Computed values

Within r²SCAN+rVV10, a cobalt-for-copper substitution (CoCu) in orthorhombic Cu2GeSe3 (10% Co) is found to have an average DOS within approximately ±0.4 eV of the Fermi level of 0.177 states/eV per atom, a degree of spin polarisation around EF of -8.05 %, a cell spin magnetic moment of 2.356 μB and a maximum local spin moment of 2.156 μB.
An aluminum-for-silicon substitution (AlSi) (3-fold site) in Hf3Ni2Si4 in C2/m (1 in 12) was studied in r²SCAN+rVV10, where its substitution energy equals 0.60 eV.
Within PBEsol, CsNaHgF6 in P312 is found to have an average DOS within approximately ±0.4 eV of the Fermi level of 0.620 states/eV per atom.
Within r²SCAN+D3(BJ), a nanosheet of Ta5Te2 in I4/mmm (1 layer) is found to have an average nearest-neighbor distance of 2.872 Å, a thickness excluding van der Waals radii of 9.211 Å and an a-axis length of 3.442 Å.
Pb substituting for Bi in HfZrBi in Pnma (1 in 8) was studied in PBEsol, where its average DOS within approximately ±0.4 eV of the Fermi level equals 0.829 states/eV per atom.
An aluminum-for-silicon substitution (AlSi) in CeSi2 in I4_1/amd (1 in 20) was studied in HSE06, where its average DOS within approximately ±0.4 eV of the Fermi level equals 0.992 states/eV per atom.
The (100) surface plane of Zr3SnN in Cmcm (3.4 Å film) was studied in LDA (remark: doubtful: it includes the strain energy of another functional's geometry), where its surface energy per unit area equals 2.10 J/m^2.
The (110) surface of Y2NiIn in P4/mmm (9.6 Å film) was studied in HSE06, where its work function φ equals 3.30 eV.
Within mBEEF, a chlorine-for-oxygen substitution (ClO) (site 2 of 2) in 6H-BaFeO3 (1 in 18) is found to have an average DOS within approximately ±0.4 eV of the Fermi level of 0.181 states/eV per atom, a degree of spin polarisation around EF of -99.39 %, a cell spin magnetic moment of 19 μB and a maximum local spin moment of 3.891 μB.
Within LDA (VWN), a (001) film of YMnGe (about 14 Å thick (on the ordered crystal's own axes), with La for the outermost Y) is found to have an average DOS within approximately ±0.2 eV of the Fermi level of 0.743 states/eV per atom, a degree of spin polarisation around EF of -43.70 % and a maximum local spin moment of 1.988 μB.
Neutral interstitial nitrogen (N_i) in NbIrCo4 in F-43m (24-atom cell, from the pure elements) was studied in PBEsol, where its formation enthalpy equals 0.94 eV.
P substituting for O (next to 4 La) in La6MoO12 in R-3 (1 in 24) was studied in TASK, where its cell spin magnetic moment equals 1 μB and its maximum local spin moment equals 0.367 μB.